1. YLuAgO2 (space group I4mm): DFT-PBEsol bulk modulus 88 GPa
2. ordered Hf0.5Ti0.5Ta3Si2 (space group Amm2, no. 38): PET-OMat-S (machine-learned potential) bulk modulus 190 GPa
3. BaO (space group P63/m, no. 176): DFT (r2SCAN) bulk modulus 37 GPa; vs lab value: BaO (rock salt, Fm-3m): bulk modulus 72 GPa (280 K, adiabatic, Hill average of single-crystal constants, ultrasonic pulse)
4. Ba2OBrI (space group C2/m, no. 12): DFT-PBEsol bulk modulus 15 GPa
5. Cr2Ta2C3 (space group C2/m): DFT-PBEsol bulk modulus 269 GPa
6. Ca3YLu2Ir6 (space group Cmmm, no. 65): PET-OMat-S (machine-learned potential) bulk modulus 101 GPa
7. Cd5S2SeTe2 (space group I-4m2): Stillinger-Weber (force field) bulk modulus 50 GPa
8. CaMnAs (space group P4/nmm, no. 129): HSE06+D3(BJ) (remark: doubtful) bulk modulus 67 GPa
9. LuGe2TaO8 (space group I-4, no. 82): PET-MAD-S 1.6 (machine-learned potential) bulk modulus 213 GPa
10. K3Ta2NbO9 (space group Cmmm, no. 65): DFT-PBEsol bulk modulus 199 GPa
11. BaPdBiO6 (space group P312): DFT-PBEsol bulk modulus 84 GPa
12. MoFeCoPb (space group F-43m, no. 216): DFT-PBEsol bulk modulus 199 GPa
13. TiNbSi4C6 (space group Pmm2, no. 25): DFT-PBEsol bulk modulus 206 GPa
14. CaGeF6 (space group Fm-3m, no. 225): DFT-PBEsol bulk modulus 65 GPa
15. WNi3Cu2 (space group P4/mmm, no. 123): DFT-PBEsol bulk modulus 220 GPa
16. Mn4Pd4BiSb3 (space group P-43m, no. 215): PET-OMat-S (machine-learned potential) bulk modulus 91 GPa
17. Ca2CdC3N6 (space group C2/m, no. 12): DFT-PBEsol (remark: doubtful: it relaxed to a cell whose proportions differ from the given one's by over 8%) bulk modulus 81 GPa
18. NaLuAs2O7 (space group C2, no. 5): DFT-PBEsol bulk modulus 83 GPa
19. AlGaPBi (space group Cc, no. 9): PET-MAD-S 1.6 (machine-learned potential) bulk modulus 58 GPa
20. WMoSe2S2 (space group P1): HSE06+D3(BJ) bulk modulus 73 GPa
21. LaAgSi (space group I-4m2, no. 119): MACE-MPA-0 (machine-learned potential) bulk modulus 73 GPa
22. SrInGeH (space group P3m1): HISS bulk modulus 46 GPa
23. Hg3Ag (space group Cmmm, no. 65): SOGGA bulk modulus 70 GPa
24. NiZn2Si (space group I4/mmm, no. 139): MACE-MPA-0 (machine-learned potential) bulk modulus 128 GPa
25. MgAl2Te4 (space group R-3m, no. 166): BEEF-vdW bulk modulus 18 GPa
26. BeZnTeSe (space group Pmc21, no. 26): DFT-PBEsol bulk modulus 62 GPa
27. Ti2TaB6 (space group P6/mmm, no. 191): DFT-PBEsol bulk modulus 285 GPa
28. CsRbK2Se2 (space group P4mm): PET-MAD-S 1.6 (machine-learned potential) bulk modulus 15 GPa
29. ZrAgGa2 (space group P4/mmm): DFT-PBEsol bulk modulus 118 GPa
30. CdGaSbTe (space group R3m): DFT-PBEsol bulk modulus 46 GPa
31. HfZrSn2S8 (space group I-4m2): MACE-MPA-0 (machine-learned potential) (remark: doubtful: the cell is unstable against strain in DFT) bulk modulus 76 GPa
32. MgCu2SiS2Se2 (space group Fmm2): SevenNet-0 (machine-learned potential) bulk modulus 65 GPa